DFT results

* iron monosilicide, (001) slab, roughly 9 Å in thickness, outermost Fe sites occupied by Ru: DFT-PBEsol mean nearest-neighbour distance 2.292 angstrom, distance between the outermost atomic planes 7.673 angstrom, nearest-neighbour separation between a substitutional atom and the host film 2.354 angstrom
* CdMgO<sub>3</sub>Zn (space group P3m1, no. 156), (11-20) slab, 8.3-Å-thick slab: DFT-PBEsol E<sub>surf</sub> 0.94 J/m2
* ZnAg3 (space group P63/mmc), (0001) surface, 11.6 Å film: WC (remark: doubtful) DOS within ~0.2 eV of E<sub>F</sub> 0.360 states/eV per atom
* ordered Sn<sub>0.25</sub>Ge<sub>0.75</sub>C, two-dimensional (2D) nanosheet: DFT-PBE average in-plane Young's modulus of the sheet 127.2 N/m
* ordered In<sub>0.25</sub>Ga<sub>0.75</sub>P<sub>0.25</sub>Sb<sub>0.75</sub> (space group Pm, no. 6): SCAN DOS within ~0.4 eV of E<sub>F</sub> 0.063 states/eV per atom
* chalcopyrite magnesium silicon arsenide (space group I-42d, no. 122): DFT-r2SCAN mean electronic dielectric constant ε<sub>∞</sub> 8.692, directionally averaged long-wavelength refractive index 2.948
* Si2Se3S (space group Cm): PBE+D3(BJ) volumetric mass density 3.439 g/cc, mean nearest-neighbour distance 2.225 angstrom, lattice constant a 11.13 angstrom, unit-cell edge length b 5.754 angstrom, lattice constant c 5.695 angstrom, ∠(a, c) of the conventional cell 120.5 deg
* CuNi<sub>3</sub>Pt<sub>2</sub> (space group P2/m, no. 10), (001) slab, 12.5-Å-thick slab: EAM (force field) E<sub>surf</sub> 2.57 J/m2